{"compound": "GaPt2Sc", "space_group": "P63/mmc, #194", "method": "GGA-PBEsol", "C33 [GPa]": 246.4, "C44 [GPa]": 49.46, "Poisson's ratio νH in the Hill approximation": 0.365, "isotropic aggregate VP [km/s]": 4.324, "shear sound speed (polycrystalline) [km/s]": 1.992, "elastic Debye temperature θD [K]": 260.9}
{"compound": "Ba2Pd3", "space_group": "Immm, #71", "system": "same cell size and shape as Sr2Pd3", "method": "HISS", "computed Eg [eV]": 0.00}
{"compound": "dry ice (carbon dioxide)", "system": "at a pressure of 4 GPa", "method": "LDA", "minimum optical phonon frequency ω_min at the Γ point (imaginary modes negative) [cm^-1]": 111.3}
{"compound": "anhydrous calcium sulfate", "space_group": "I41/amd, #141", "method": "HSE06", "computed minimum direct energy gap [eV]": 8.072}
{"compound": "AlB2P2Sb", "space_group": "P3m1, #156", "method": "HSE06", "formation energy from the elements [eV per atom]": -0.07}
{"compound": "Mo2TaW", "space_group": "Cmmm, #65", "method": "r²SCAN", "formation energy from the elements [eV per atom]": -0.07}
{"compound": "CaYAgZn", "space_group": "F-43m", "method": "HSE06", "density of states within about 0.2 eV of the Fermi energy [states/eV per atom]": 0.582}
{"compound": "HgSSeTe", "space_group": "C2/m, #12", "method": "MACE-MPA-0+D3(BJ) (machine-learned potential)", "remark": "doubtful: it relaxed to a cell whose proportions differ from the given one's by over 8%", "formation energy from the elements [eV per atom]": -0.09}
{"compound": "AgLu2Zr2", "space_group": "I4/mmm, #139", "method": "GGA-PBEsol", "density of states within about 0.2 eV of the Fermi energy [states/eV per atom]": 1.160, "Hill shear modulus [GPa]": 35.13, "aggregate Young's modulus Y (VRH) [GPa]": 92.05, "C11 [GPa]": 135.2, "C12 [GPa]": 38.75, "C13 [GPa]": 66.97}
{"compound": "MoPd3Zn2", "space_group": "P4/mmm", "method": "HSE06", "density of states within about 0.2 eV of the Fermi energy [states/eV per atom]": 0.378}
{"compound": "GeHfNi", "space_group": "Pnma, #62", "method": "PET-OMAD-S (machine-learned potential)", "remark": "without LO-TO splitting", "highest Γ-point phonon frequency [cm^-1]": 269}
{"compound": "CdO5SiSn", "space_group": "C2/c, #15", "system": "at a pressure of 4 GPa", "method": "r²SCAN", "atomic volume [Å³ per atom]": 11.8}
{"compound": "Ge7Si3", "space_group": "Imm2", "method": "HSE06", "formation energy from the elements [eV per atom]": 0.01}
{"compound": "CaFeOS", "space_group": "P21, #4", "system": "+1.2% (100) biaxial strain", "method": "r2SCAN+rVV10", "magnetic moment [μB/atom]": 0.00}
{"compound": "AlBa4Mg", "space_group": "P4/mmm, #123", "method": "HISS", "C33 [GPa]": 19.28, "C44 [GPa]": 9.88, "Poisson's ratio νH in the Hill approximation": 0.188, "isotropic aggregate VP [km/s]": 2.827, "shear sound speed (polycrystalline) [km/s]": 1.752, "elastic Debye temperature θD [K]": 157.9}
{"compound": "Ge2IrSr", "space_group": "R-3m, #166", "system": "+1.5% (0001) biaxial strain", "method": "r²SCAN", "density of states within about 0.2 eV of the Fermi energy [states/eV per atom]": 0.615, "Fermi-surface average of vF [10⁵ m/s]": 4.108, "ΔE vs. the undeformed cell [meV per atom]": 6.492, "⟨σ∥⟩ (tension positive) [GPa]": 3.429}
{"compound": "As2S3Se3Sn3", "space_group": "P1, #1", "method": "GGA-PBEsol", "average Se nearest-neighbor distance [Å]": 2.458}
{"compound": "zinc orthosilicate", "space_group": "I-42m, #121", "system": "at a pressure of 12 GPa", "experiment": "Zn2SiO4 (willemite, R-3) at ambient pressure: band gap = 5.4 eV", "method": "HSEsol", "computed minimum direct energy gap [eV]": 5.406}
{"compound": "AlNiSn", "space_group": "F-43m, #216", "method": "HSE06", "atomic volume [Å³ per atom]": 17.0}
{"compound": "AsLa2Te", "space_group": "P4/mmm, #123", "system": "same cell size and shape as La2AsSe", "method": "HISS", "remark": "without LO-TO splitting", "highest Γ-point phonon frequency [cm^-1]": 208}
{"compound": "BaGa2Pt2", "space_group": "I4/mmm, #139", "method": "LDA", "density of states within about 0.2 eV of the Fermi energy [states/eV per atom]": 0.530}
{"compound": "GeHfMo", "space_group": "Pnma, #62", "system": "+3% (100) biaxial strain", "method": "r²SCAN", "atomic volume [Å³ per atom]": 17.7}
{"compound": "Ir2Mg3Rh", "space_group": "P4/mmm, #123", "system": "same cell size and shape as RhNi2Mg3", "method": "rVV10", "density of states within about 0.2 eV of the Fermi energy [states/eV per atom]": 0.763}
{"compound": "MoNb3S8", "space_group": "R3m, #160", "system": "-3% (0001) biaxial strain", "method": "rVV10", "lattice parameter a [Å]": 6.480, "unit-cell edge length c [Å]": 18.44, "density [g/cm^3]": 4.688, "mean nearest-neighbour distance [Å]": 2.451, "shortest Nb–X distance (X in the first shell) [Å]": 2.462, "longest Nb bond length in the first coordination shell [Å]": 2.479}